DFT results

orthorhombic Sc3Ni2Si4 (Pnma, #62) by r2SCAN → formation energy -0.86 eV per atom
TiMnRhAl (I-4m2) by r2SCAN → formation energy -0.66 eV per atom
CsI2Br (Pnma) by r2SCAN+rVV10 → formation energy -1.06 eV per atom
tetragonal Cm2Ti2O5S2 (I4/mmm, #139) by r2SCAN → formation energy -3.10 eV per atom
tetragonal ScZr2Zn (P4mm, #99) by r2SCAN → formation energy -0.16 eV per atom
cubic TaWFe4 (F-43m, #216) by r2SCAN → formation energy 0.02 eV per atom
hexagonal Pd3Pt3Zn (P63/m, #176) by r2SCAN → formation energy -0.17 eV per atom
tetragonal FeZnGe4 (I4/mcm, #140) by r2SCAN → formation energy 0.17 eV per atom
trigonal Ba3SrMo2O9 (P-3m1, #164) by r2SCAN+U → formation energy -2.74 eV per atom
Sr2CrBr6 (P21/c) by r2SCAN+U+rVV10 → formation energy -1.94 eV per atom
tetragonal CaFeRhAs2 (I-4m2, #119) by r2SCAN → formation energy -0.68 eV per atom
monoclinic K4NpO2(SO4)2Cl (P2/c, #13) by r2SCAN → formation energy -2.28 eV per atom
RuIBr2 (Amm2) by r2SCAN+rVV10 → formation energy -0.31 eV per atom
EuPdCd (Pnma) by r2SCAN → formation energy -0.65 eV per atom
hexagonal In5Ga5Sn (P-6m2, #187) by r2SCAN → formation energy 0.10 eV per atom
triclinic Cd2Fe(PO4)2 (P-1, #2) by r2SCAN+U → formation energy -2.13 eV per atom
tetragonal Ag4Au4Ga (I4/mmm, #139) by r2SCAN → formation energy -0.06 eV per atom
monoclinic Tl2MnI2Br2 (C2/m, #12) by r2SCAN+U+rVV10 → formation energy -0.90 eV per atom
Na2Ag2HfSe4 (C2/m) by r2SCAN → formation energy -0.99 eV per atom
YTi2Ru3 (P4/mmm) by r2SCAN → formation energy -0.61 eV per atom
trigonal BaAg2MgV2O8 (P-3, #147) by r2SCAN → formation energy -2.35 eV per atom
trigonal Hf2NiCu3In2 (P3m1, #156) by r2SCAN → formation energy -0.27 eV per atom
trigonal AgGaAl (P3m1, #156) by r2SCAN → formation energy 0.01 eV per atom
monoclinic NiPdO3 (C2/c, #15) by r2SCAN+U → formation energy -0.71 eV per atom
orthorhombic NbCrB4 (Immm, #71) by r2SCAN → formation energy -0.52 eV per atom
tetragonal Y8SnSb5 (I-4, #82) by r2SCAN+rVV10 → formation energy -1.16 eV per atom
triclinic RbHg(HF2)F4 (P-1, #2) by r2SCAN → formation energy -1.70 eV per atom
monoclinic LiHfO(PO4) (C2/c, #15) by r2SCAN → formation energy -3.00 eV per atom
tetragonal Sc2Ni9Sn (P4/mmm, #123) by r2SCAN → formation energy -0.28 eV per atom
hexagonal CaCuBi (P63/mmc, #194) by r2SCAN+rVV10 → formation energy -0.57 eV per atom
La2Fe2C3 (C2/m) by r2SCAN → formation energy -0.11 eV per atom
tetragonal Ca2Pt3AgSn4 (P-4m2, #115) by r2SCAN → formation energy -0.68 eV per atom